{"formula": "pristine In0.5Ga0.5As (110) facet", "case": "surface Ga atom (bonded to 3 As, and to O of the adsorbate; 0.6 Å below the adsorbate-free surface's top heavy atom) beside intact adsorbed MoO2Cl2, θ = 0.69 nm⁻²", "xc": "HSE06 ΔSCF on r²SCAN+rVV10 geometries", "remark": "its lab check passed, but had no case like this; the alloy is an ordered stand-in; its calibration, in a metal, may not carry over", "core-level Ga 2p3/2 binding energy (from the vacuum level of the adsorbate-free surface, calibrated to one measured line) [eV]": 1121.80}
{"formula": "bare β-Ga2O3(010)", "case": "surface Ga atom (bonded to 4 O; level with the adsorbate-free surface's top heavy atom; one of 2 alike) beside intact adsorbed acetic acid, coverage 0.73 per nm²", "xc": "r²SCAN ΔSCF on r²SCAN+rVV10 geometries", "remark": "its lab check passed, but had no case like this; the surface is metastable, as it has a lower form; its calibration, in a metal, may not carry over; at best metastable, as a reacted form is lower; a bond of the surface opens", "core-level Ga 2p3/2 binding energy (from the vacuum level of the adsorbate-free surface, calibrated to one measured line) [eV]": 1123.13}
{"formula": "α-cristobalite SiO2(101) surface with 4.9 single silanol groups per nm²", "case": "Ga atom (in C6H18ClGaSbSi2; bonded to Cl and Sb, and to 2 O of the surface) of the adsorbed product of the step O-GaCl2* + Sb(SiMe3)3 → O-GaCl(Sb(SiMe3)2)* + SiMe3Cl (earlier: GaCl3 monomer binds at O-H and loses Cl as HCl), θ = 0.61 nm⁻²", "xc": "r²SCAN ΔSCF on r²SCAN+rVV10 geometries", "remark": "its lab check passed, but had no case like this; its calibration, in a metal, may not carry over; the product may have lower forms; less sure, as electrons probably drifted into a level that the hole pulls down", "core-level Ga 2p3/2 binding energy (from the vacuum level of the adsorbate-free surface, calibrated to one measured line) [eV]": 1123.46}
{"formula": "non-crystalline InGaZnO4 carrying 6.9 OH per nm² of surface", "case": "surface Ga atom (bonded to 5 O; 4.8 Å below the adsorbate-free surface's top heavy atom) beside the adsorbed product of the step O-H* + O-Ta(NMe2)4* → (O)2Ta(NMe2)3* + HNMe2 (earlier: Ta(NMe2)5 binds at O-H and loses NMe2 as HNMe2), θ = 0.86 nm⁻²", "xc": "HSE06 ΔSCF on r²SCAN+rVV10 geometries", "remark": "its lab check passed, but had no case like this; one small patch, and a learned potential made the glass; the surface is metastable, as it has a lower form; its calibration, in a metal, may not carry over; the product may have lower forms", "core-level Ga 2p3/2 binding energy (from the vacuum level of the adsorbate-free surface, calibrated to one measured line) [eV]": 1121.89}
{"formula": "pristine GaAs (110) facet", "case": "surface Ga atom (bonded to 3 As, and to P of the adsorbate; 0.5 Å below the adsorbate-free surface's top heavy atom) beside intact adsorbed PH3, θ = 0.74 nm⁻²", "xc": "PBEsol ΔSCF on r²SCAN+rVV10 geometries", "remark": "its lab check passed, but had no case like this; its calibration, in a metal, may not carry over", "core-level Ga 2p3/2 binding energy (from the vacuum level of the adsorbate-free surface, calibrated to one measured line) [eV]": 1121.78}
{"formula": "clean C54 TiSi2(001) surface", "case": "Ga atom (bonded to Si of the surface) of reacted GaCl3 (split into Ga (on Si) and 3 × Cl (on Ti)), θ = 0.64 nm⁻²", "xc": "PBEsol ΔSCF on r²SCAN+rVV10 geometries", "remark": "its lab check passed, but had no case like this; the thin slab distorts; the surface is metastable, as it has a lower form; its calibration, in a metal, may not carry over; other products may be lower", "core-level Ga 2p3/2 binding energy (from the Fermi level, calibrated to one measured line) [eV]": 1117.15}
{"formula": "hydroxylated wurtzite ZnO(0001) (5.6 bridging OH/nm²)", "case": "Ga atom (in C4H10Ga; bonded to 2 C, and to 2 O of the surface) of reacted GaEt3 (split into C4H10Ga (on O) and C2H5 (on Zn)), θ = 0.92 nm⁻²", "xc": "HSE06 ΔSCF on r²SCAN+rVV10 geometries", "remark": "its lab check passed, but had no case like this; the slab has an unscreened polarization field; the slab's own field lowers the top's lines by roughly 0.2 eV against the substrate's; its calibration, in a metal, may not carry over; other products may be lower", "core-level Ga 2p3/2 binding energy (from the vacuum level of the adsorbate-free surface, calibrated to one measured line) [eV]": 1119.77}
{"formula": "4H-SiC slab with a bare (11-20) face", "case": "Ga atom (in C2H6Ga; bonded to 2 C, and to C of the surface) of reacted GaMe3 (split into C2H6Ga (on C) and CH3 (on Si)), θ = 0.93 nm⁻²", "xc": "HSE06 ΔSCF on r²SCAN+rVV10 geometries", "remark": "its lab check passed, but had no case like this; its calibration, in a metal, may not carry over; other products may be lower", "core-level Ga 2p3/2 binding energy (from the vacuum level of the adsorbate-free surface, calibrated to one measured line) [eV]": 1122.68}
{"formula": "GaN(10-10) with 1 ML of NH2 on Ga and 1 ML of H on N (1 ML = one per top-layer atom of that element)", "case": "surface Ga atom (bonded to 3 N, and to O of the adsorbate; 1.8 Å below the adsorbate-free surface's top heavy atom) beside reacted atomic O (turned into H2NO (with NH2 from the slab, on Ga)), θ = 1.01 nm⁻²", "xc": "PBEsol ΔSCF on r²SCAN+rVV10 geometries", "remark": "its lab check passed, but had no case like this; its calibration, in a metal, may not carry over; other products may be lower", "core-level Ga 2p3/2 binding energy (from the vacuum level of the adsorbate-free surface, calibrated to one measured line) [eV]": 1121.01}